First-principles data

According to MS-PBEl, a neutral O interstitial (O_i) in tetragonal LiSr2AgO4 (P4/mmm) (calculated in a cell of 32 atoms) has a calculated largest eigenvalue gap in the neighborhood of the Fermi level of 1.296 eV and a calculated gap between the highest occupied and lowest unoccupied levels of 1.296 eV.
At the HSE06 level, a neutral S vacancy (site 4 of 5) in a sheet of Mo3S5Te (27-atom cell) shows a calculated largest eigenvalue gap in the neighborhood of the Fermi level of 1.612 eV and a calculated gap between the highest occupied and lowest unoccupied levels of 1.612 eV.
According to DSH, orthorhombic MgCd2Zn3Te6 (Pmm2) has a calculated largest eigenvalue gap in the neighborhood of the Fermi level of 2.471 eV and a calculated gap between the highest occupied and lowest unoccupied levels of 2.471 eV.
According to r2SCAN, InGa3Al4N8 (P1) has a calculated largest eigenvalue gap in the neighborhood of the Fermi level of 2.388 eV and a calculated gap between the highest occupied and lowest unoccupied levels of 2.388 eV.